When rhombohedral B$_{13}$C$_2$ is calculated with PBEsol+D3, the density of states within about 0.4 eV of the Fermi energy is 0.218 states/eV per atom. When Pb substituting for Al (next to 8 Al and 6 Mo) in Mo4Al3 (I4/mmm) (1 in 15) is calculated with DFT (PBEsol), the density of states within about 0.4 eV of the Fermi energy is 0.525 states/eV per atom. We ran r2SCAN+rVV10 on orthorhombic LaRhGe$_2$ (Cmcm, no. 63) and found that its density of states within about 0.4 eV of the Fermi energy is 0.488 states/eV per atom. When tetragonal Zr$_4$NiGe (I422, no. 97) is calculated with HSEsol, the density of states within about 0.4 eV of the Fermi energy is 0.826 states/eV per atom.